| formula | symmetry | theory | remark | ΔEf [eV atom⁻¹] |
|---|---|---|---|---|
| antiperovskite SnBa3O | - | MS-B86bl | - | -1.41 |
| ordered BeZn0.5Cd0.5S0.5Te1.5 | C2 | DFT-PBEsol | - | -0.41 |
| Pd6Te5S | R32 | DFT-r2SCAN | - | -0.32 |
| BaPbMgF6 | Cmcm | DFT-HSE06 | - | -3.39 |
| Co3Fe2Mn | Cmmm | DFT-r2SCAN | doubtful: it includes the strain energy of another functional's geometry | -0.06 |
| SnVWMoS8 | Cm | r2SCAN+D3(BJ) | - | -0.76 |
| In2Zn5Se8 | I-4m2 | DFT-r2SCAN | - | -0.79 |
| Pt3Ti2 | Cmcm | MACE-MPA-0 (machine-learned potential) | - | -0.92 |